Computed values

We ran PBE0 on wurtzite indium nitride (P6$_3$mc) (-0.8% uniaxial strain along [11-20]) and found that its computed energy band gap is 1.35 eV. As measured, unstrained InN (P63mc) has a band gap of 0.7 eV (approximate).